Calculated properties

## monoclinic Ca2 Ga1 Pd2 (C2/c, No. 15)
r²SCAN+rVV10 results
magnetic moment: 0.0 Bohr magnetons per atom

## triclinic Na2 O6 Ru1 V1 (P1, No. 1)
r²SCAN+U results
magnetic moment: 0.0 Bohr magnetons per atom

## rhombohedral Al3 Pd1 Rh3 (R-3, No. 148)
r2SCAN meta-GGA results
magnetic moment: 0.0 Bohr magnetons per atom

## hexagonal Ag2 La3 Mg4 (P-62m, No. 189)
r2SCAN meta-GGA results
magnetic moment: 0.0 Bohr magnetons per atom

## tetragonal Au2 Lu2 Mn1 (P4/mbm, No. 127)
r2SCAN meta-GGA results
magnetic moment: 0.0 Bohr magnetons per atom

## TlTaF6 (Fm-3m)
HSE06 hybrid DFT results
magnetic moment: 0.0 Bohr magnetons per atom

## tetragonal Be2 Zr1 (I41/amd, No. 141)
r2SCAN meta-GGA results
magnetic moment: 0.0 Bohr magnetons per atom

## tetragonal Ba1 Bi1 Sr1 (I4/mmm, No. 139)
r2SCAN meta-GGA results
magnetic moment: 0.0 Bohr magnetons per atom

## trigonal Cl1 Ir1 Te1 (P-3m1, No. 164)
r²SCAN+rVV10 results
magnetic moment: 0.0 Bohr magnetons per atom

## α-tellurium dioxide (P41212, No. 92)
r²SCAN+U results
magnetic moment: 0.0 Bohr magnetons per atom

## tetragonal K1 La1 O6 Ti2 (P4/mmm, No. 123)
r²SCAN+U results
magnetic moment: 0.0 Bohr magnetons per atom

## tetragonal Cl5 K1 Pd1 Tl2 (P4/mmm, No. 123)
r²SCAN+rVV10 results
magnetic moment: 0.0 Bohr magnetons per atom

## tetragonal Bi1 Cu1 Mo2 O8 (I-4, No. 82)
r²SCAN+rVV10 results
magnetic moment: 0.0 Bohr magnetons per atom

## trigonal Ca1 N2 Zr2 (P-3m1, No. 164)
r2SCAN meta-GGA results
magnetic moment: 0.1 Bohr magnetons per atom

## tetragonal Co1 La1 Si1 (P4/nmm, No. 129)
DFT (PBEsol) results
remark: the magnetic order is undecided
magnetic moment: 0.1 Bohr magnetons per atom

## orthorhombic B3 Ir1 Ta2 (Cmcm, No. 63)
DFT (PBE) results
magnetic moment: 0.0 Bohr magnetons per atom